monoclinic SnCaNa2STe3 in Cm was studied in HSE, where its computed smallest direct gap equals 2.002 eV.
tetragonal AlV2 in I4/mmm was studied in GGA-PBEsol, where its volume equals 13.8 Å³ per atom.